Calculated properties

According to r2SCAN0, MgCaCs$_{2}$F$_{6}$ (space group R-3m) has a theoretical E$_{g}$ (direct) of 10.57 eV, a mass density of 4.30 g/cm^3 and an energy relative to competing phases of 2 meV atom⁻¹.
At the hybrid DFT (HSE06) level, NiRb$_{2}$Br$_{6}$ (space group P2/m) shows a theoretical E$_{g}$ (direct) of 2.79 eV.
According to hybrid DFT (HSE06), CoNaK$_{2}$Cl$_{6}$ (space group R-3) has a theoretical E$_{g}$ (direct) of 3.24 eV.
According to r2SCAN+U, Cs3NiO2(O2)2 (space group P-1) has a theoretical E$_{g}$ (direct) of 0.69 eV.
According to HSE06+D3, TlPH$_{4}$I$_{4}$ (space group I4$_{1}$/a) has a theoretical E$_{g}$ (direct) of 2.16 eV, a mass density of 4.44 g/cm^3 and an energy relative to competing phases of 41 meV atom⁻¹.
At the hybrid DFT (HSE06) level, CrS (space group Cccm) shows a theoretical E$_{g}$ (direct) of 2.63 eV.
At the DFT (PBE) level, SnInCsS$_{4}$ (space group P2$_{1}$/m) shows a theoretical E$_{g}$ (direct) of 1.33 eV.
At the DFT (PBE) level, AlEuF$_{5}$ (space group C2/c) shows a theoretical E$_{g}$ (direct) of 0.43 eV.
According to hybrid DFT (HSE06), ZnHgGeSe$_{4}$ (space group I-4) has a theoretical E$_{g}$ (direct) of 1.59 eV.
At the hybrid DFT (HSE06) level, Pb$_{2}$AgTlF$_{6}$ (space group P3m1) shows a theoretical E$_{g}$ (direct) of 4.65 eV.
According to hybrid DFT (HSE06), AuNa$_{5}$Sb$_{2}$ (space group R-3m) has a theoretical E$_{g}$ (direct) of 1.33 eV.
According to r2SCAN+U, CrCa$_{2}$Cl$_{6}$ (space group C2) has a theoretical E$_{g}$ (direct) of 1.89 eV.